Computed values

compound & space group & case & method & remark & result \\
\hline
Sr2PdCuAs2 & P-6m2 & Ca substituting for Sr, 1 in 8 & DFT-PBEsol & - & ΔE$_{sub}$ 0.09 eV \\
PdY$_3$ & Pnma & - & DFT-PBEsol & - & cell volume per atom 26.6 Å³/atom \\
BKS$_2$ & R-3c & Rb replacing K, 1 in 6 & DFT-PBEsol & - & ΔE$_{sub}$ 0.00 eV \\
Ga$_2$InSb$_3$ & Cmc2$_1$ & - & DFT (LDA) & - & heat of formation -0.12 eV atom⁻¹ \\
AuBaSbSe$_3$ & P2$_1$/m & - & DFT-PBEsol & without LO-TO splitting & highest Γ-point phonon frequency 197 cm-1 \\
AlRu$_3$Sc$_2$(1 0 0) & Cmmm & 8.7 Å film & PET-MAD-S 1.6 (machine-learned potential) & - & surface energy γ 2.24 J/m2 \\
Co$_9$MoTa$_2$ & P4/mmm & Fe replacing Co (site 3 of 4), 1 in 36 & DFT-HSE06 & - & electronic DOS in a window of about ±0.4 eV centered on the Fermi energy 0.455 states/eV per atom \\
La2ScGe2 & P4/mbm & neutral Ge interstitial, 30-atom cell & DFT-r2SCAN & - & maximum atomic displacement in the host lattice 0.221 Å \\
Ba$_2$S$_3$Sr(10-10) & P-3m1 & 11.4 Å film & DFT-PBEsol & - & theoretical bandgap 1.37 eV \\
wurtzite-stannite Cu$_2$GeS$_4$Zn & - & Pt replacing Cu, 1 in 8 & DFT-HSE06 & - & theoretical energy gap between occupied and unoccupied states 1.039 eV; net magnetic moment of the simulation cell (spin only) 1 μ_B; maximum local spin moment 0.413 μ_B \\
TaRuAu & I4mm & Ni substituting for Au, 1 in 9 & DFT-PBEsol & - & ΔE$_{sub}$ 0.28 eV \\
Ca2NbNi3As4 & C222 & P substituting for As (site 3 of 3), 1 in 12 & optB88-vdW & - & electronic DOS in a window of about ±0.4 eV centered on the Fermi energy 0.496 states/eV per atom \\